{"compound": "LiHgPaCl6", "space_group": "P-31c", "method": "r²SCAN+rVV10", "hole effective mass in the ab plane [m_e]": 13, "c-axis hole effective mass [m_e]": 7.5}
{"compound": "LaCe2O4I", "space_group": "P4/mmm", "method": "r²SCAN+U", "hole effective mass in the ab plane [m_e]": 4.3}
{"compound": "Rb3SmDy2S6", "space_group": "C2/m", "method": "r²SCAN+rVV10", "effective hole mass parallel to b [m_e]": 0.66, "mh* along a [m_e]": 0.66, "mh* (⊥ ab plane) [m_e]": 4.3}
{"compound": "Tl5CoCl8", "space_group": "I-4m2", "method": "r²SCAN+U+rVV10", "hole effective mass in the ab plane [m_e]": 3.5, "c-axis hole effective mass [m_e]": 3.1}
{"compound": "GaAsO4 (gallium arsenate)", "space_group": "C2221", "method": "r2SCAN", "mh* along a [m_e]": 4.4, "c-axis hole effective mass [m_e]": 5.3, "effective hole mass parallel to b [m_e]": 12}
{"compound": "LiAc4CuO8", "space_group": "Cmmm", "method": "r2SCAN", "mh* along a [m_e]": 1.5, "c-axis hole effective mass [m_e]": 1.9, "effective hole mass parallel to b [m_e]": 2.8}
{"compound": "C9H13N3O3", "space_group": "P-1", "method": "r²SCAN+rVV10", "effective mass of holes at 3° to the a-axis [m_e]": 7.5, "hole effective mass at 3° from the normal to the ac plane [m_e]": 45}
{"compound": "K2NaInI4", "space_group": "P2/m", "method": "r²SCAN+rVV10", "valence-band hole effective mass at an angle of 4° to the reciprocal axis c* [m_e]": 0.80, "effective hole mass parallel to b [m_e]": 3.5, "effective mass of holes at 4° to the a-axis [m_e]": 5.1}
{"compound": "ErAgP2Se6", "space_group": "P-31c", "method": "r²SCAN+rVV10", "hole effective mass in the ab plane [m_e]": 1.8, "c-axis hole effective mass [m_e]": 1.5}
{"compound": "MgGeN2", "space_group": "I-42d", "method": "r2SCAN", "hole effective mass in the ab plane [m_e]": 1.4, "c-axis hole effective mass [m_e]": 0.86}
{"compound": "KPbCoCl5", "space_group": "C2/c", "method": "r²SCAN+U+rVV10", "m* of holes at 4° from the c-axis [m_e]": 1.0, "effective hole mass parallel to b [m_e]": 7.2, "hole effective mass at 4° from the normal to the bc plane [m_e]": 16}
{"compound": "NaLi2Mn(CO3)(PO4)", "space_group": "P-1", "method": "r²SCAN+U", "effective hole mass along a direction 14 degrees from the crystallographic b axis [m_e]": 11, "valence-band hole effective mass at an angle of 12° to the reciprocal axis c* [m_e]": 13}
{"compound": "melilite-type Ba2MgGe2O7", "method": "r2SCAN", "hole effective mass in the ab plane [m_e]": 16, "c-axis hole effective mass [m_e]": 6.8}
{"compound": "ScMoO4Br", "space_group": "C2/m", "method": "r2SCAN", "effective hole mass parallel to b [m_e]": 2.1, "mh* along a [m_e]": 6.0}
{"compound": "PbCrTcO6", "space_group": "P312", "method": "r2SCAN", "hole effective mass in the ab plane [m_e]": 0.81, "c-axis hole effective mass [m_e]": 6.2}
{"compound": "NaTl3In2Br6", "space_group": "C2/m", "method": "r²SCAN+rVV10", "mh* at 5° from [10−1] [m_e]": 0.48, "mh* at 4° from [101] [m_e]": 1.2, "effective hole mass parallel to b [m_e]": 2.1}
{"compound": "Al7Se10", "space_group": "R32", "method": "r²SCAN+rVV10", "hole effective mass in the ab plane [m_e]": 23, "c-axis hole effective mass [m_e]": 2.0}
{"compound": "KLaSi(CN2)4", "space_group": "P21212", "method": "r2SCAN", "effective hole mass parallel to b [m_e]": 2.7, "mh* along a [m_e]": 3.1, "c-axis hole effective mass [m_e]": 22}
{"compound": "BaSr2Sb2", "space_group": "P-3m1", "method": "r²SCAN+rVV10", "hole effective mass in the ab plane [m_e]": 2.5, "c-axis hole effective mass [m_e]": 0.38}
{"compound": "Li4MnSi2O7", "space_group": "Cc", "method": "r²SCAN+U", "mh* along a [m_e]": 7.0, "effective hole mass parallel to b [m_e]": 9.7, "mh* (⊥ ab plane) [m_e]": 29}
{"compound": "SrLaSe2F", "space_group": "P4/nmm", "method": "r²SCAN+rVV10", "hole effective mass in the ab plane [m_e]": 1.0}
{"compound": "Y3BiO7", "space_group": "Cmcm", "method": "r2SCAN", "mh* along a [m_e]": 0.87, "effective hole mass parallel to b [m_e]": 3.6, "c-axis hole effective mass [m_e]": 4.1}
{"compound": "CsEuO2", "space_group": "P63/mmc", "method": "r2SCAN", "hole effective mass in the ab plane [m_e]": 1.6}
{"compound": "Mg2AsPO7", "space_group": "Cm", "method": "r2SCAN", "effective hole mass parallel to b [m_e]": 2.5, "mh* (⊥ ab plane) [m_e]": 2.7, "mh* along a [m_e]": 15}
{"compound": "ZnNbO3F", "space_group": "C2/m", "method": "r2SCAN", "m* of holes at 4° from the c-axis [m_e]": 1.8, "hole effective mass at 4° from the normal to the bc plane [m_e]": 12, "effective hole mass parallel to b [m_e]": 35}
{"compound": "BaGa3Cr9O19", "space_group": "P63mc", "method": "r²SCAN+U", "hole effective mass in the ab plane [m_e]": 38}
{"compound": "Ag3InGa2Se6", "space_group": "I-4", "method": "r²SCAN+rVV10", "hole effective mass in the ab plane [m_e]": 0.90, "c-axis hole effective mass [m_e]": 0.40}
{"compound": "NiSb2F12 (nickel(II) hexafluoroantimonate)", "space_group": "P-1", "method": "r²SCAN+U+rVV10", "effective mass of holes at 2° to the a-axis [m_e]": 30}
{"compound": "Na3Er(PO4)2", "space_group": "C2/m", "method": "r2SCAN", "effective hole mass parallel to b [m_e]": 2.4, "c-axis hole effective mass [m_e]": 4.0}
{"compound": "K3GaBi2", "space_group": "Ibam", "method": "r²SCAN+rVV10", "effective hole mass parallel to b [m_e]": 0.91, "c-axis hole effective mass [m_e]": 1.9, "mh* along a [m_e]": 2.9}
{"compound": "MgAs2Se4", "space_group": "C2/m", "method": "r2SCAN", "m* of holes at 2° from the c-axis [m_e]": 0.54, "effective hole mass parallel to b [m_e]": 0.56, "hole effective mass at 2° from the normal to the bc plane [m_e]": 1.4}
{"compound": "CuP2O6", "space_group": "C2/c", "method": "r2SCAN", "m* of holes at 14° from the c-axis [m_e]": 27, "effective hole mass parallel to b [m_e]": 37}